formula  system  functional  q_Bader of the reacting Ga atom at the TS [e]  q_Bader of the reacting H atom at the TS [e]
bare GaN(11-20)  reaction NH3(g) → NH2* + H* (dissociative adsorption; NH2 goes to the Ga atom and H to the N atom) at two bonded surface atoms (bare Ga and bare N), surface cell area 1.14 nm²  r2SCAN+rVV10  1.67  0.49